Computed values

Formula & Symmetry & System & Functional & Remark & Result \\
\hline
Pt$_2$NiAl$_3$ & R3m, rhombohedral & indium at the aluminum position (site 1 of 3), substitution level 1/12 & PBEsol+SOC & - & substitution energy 1.15 eV \\
CaAu6Zn6 & C2/m & neutral Zn vacancy (site 2 of 2), 26-atom cell & HSE06 & - & DOS within ~0.4 eV of E$_F$ 0.264 states/eV per atom \\
BaRh$_2$Sb & R$\bar{3}$m, rhombohedral & lead at the antimony position, substitution level 1/8 & HSE06 & - & substitution energy 1.28 eV \\
Mg$_2$Ti$_3$In & Amm2, orthorhombic & - & r²SCAN & - & ρ 4.414 g/cm3; average nearest-neighbor distance 2.886 angstrom; a-axis lattice constant 4.824 angstrom; unit cell dimension b 3.083 angstrom; c-axis length 15.53 angstrom; average distance between Ti and its 12 nearest neighbours 2.996 angstrom \\
CdI2-type ZrTe$_2$ & - & calcium at the zirconium position, substitution level 1/9 & r2SCAN+rVV10 & - & substitution energy 0.52 eV \\
Bi$_2$S$_2$Se & Immm, orthorhombic & - & PBEsol & - & formation enthalpy -0.32 eV/atom \\
FeCo$_3$Rh$_4$As$_8$ & Cm, monoclinic & - & PET-OMat-S (machine-learned potential) & - & Hill-averaged shear modulus G$_H$ 61.88 GPa; VRH-averaged elastic modulus E 163.0 GPa; max. Γ phonon freq. (computed cell) 287.2 cm⁻¹; formation energy referenced to the Pmn21 phases of CoRhAs$_2$ and FeRhAs$_2$ -2.655 meV atom⁻¹; Poisson's ratio (Voigt–Reuss–Hill average) 0.317; isotropic aggregate V$_P$ 5.149 km/s \\
CsLaTe$_2$ & P6$_3$/mmc, hexagonal & - & SevenNet-0 (machine-learned potential) & - & bulk modulus 20 GPa \\
Sr$_6$Pt$_2$Pd & P$\bar{3}$1m, trigonal & (10$\bar{1}$0) surface, film 12.7 angstroms in thickness & LDA & doubtful & DOS within ~0.2 eV of E$_F$ 0.446 states/eV per atom \\
CV$_2$ & P$\bar{3}$m1, trigonal & - & HSE12s & - & DOS within ~0.4 eV of E$_F$ 0.341 states/eV per atom \\
CsBrF6 & R-3m & - & TM & doubtful & hole conductivity effective mass (directional harmonic mean) 3.967 m₀ \\
Pu$_2$Ni$_2$In & P4/mbm, tetragonal & (100) surface, film 3.5 angstroms in thickness & r²SCAN & not the ground state & vacuum work function 2.71 eV \\